First-principles data

With r2SCAN meta-GGA, we obtain for a Ga atom (with a share of the trapped electrons; neighbours O at 1.89, 1.90 and 1.91 Å; nearest metal Zn at 2.56 Å; 1.7 Å from the defect) at an O vacancy (charge 0; the missing O was bonded to 1 In, 1 Ga and 1 Zn; nearest metals Ga at 1.7 Å, Zn at 1.8 Å, In at 2.4 Å, Zn at 3.2 Å and In at 3.4 Å) in amorphous InGaZnO4 (remark: such values missed their lab check; a learned potential made the glass; the sign means little, as η is near 1) a ⁷¹Ga quadrupolar coupling constant C_Q of 17.2 MHz and an asymmetry parameter of the nuclear quadrupole interaction of 0.84.
Calculations on the band of the O-H stretch of hydrogen-bonded OH bonded to Si (2 modes per cell) at the reacting site before the step Hf-O-H* + ZrCl4 → Hf-O-ZrCl3* + HCl (earlier: HfCl4 binds at O-H and loses Cl as HCl, then H2O replaces the grafted group's Cl with OH, releasing HCl (three times)) on hydroxylated α-cristobalite SiO2(101) (single silanols, 4.9 OH/nm²) (1.6 nm² cell) with r2SCAN+rVV10 (remark: not checked against measurements) yield an infrared intensity per cell for polarization perpendicular to the surface of 450 km/mol.